BeZnSe2 [No. 166] by HSE (remark: doubtful) → calculated band gap 0.2 eV
PdPt3Ag [No. 15] by r²SCAN → density 17.14 g/cm³, mean distance to the nearest neighbour 2.746 Å, lattice constant a 4.879 Å, lattice constant b 13.90 Å, lattice constant c 4.866 Å, β of the conventional cell 110.2 °
MoAu2Cu [No. 123] by HSE (remark: doubtful) → mean Fermi velocity 6.124 10⁵ m/s
Mg7ZnO8 [No. 166] by HSE → calculated smallest direct gap 5.418 eV
NiSiP [No. 216] by MACE-MPA-0 (machine-learned potential) → energy of formation -0.2 eV per atom
PbSiC [No. 8] by HSE → energy of formation 0.7 eV per atom
Mo6PtRh [Pm-3] by HSE → energy of formation 0.0 eV per atom
BaPb4SnS6 [No. 12] by GGA-PBEsol → mean electron mass 0.19 electron masses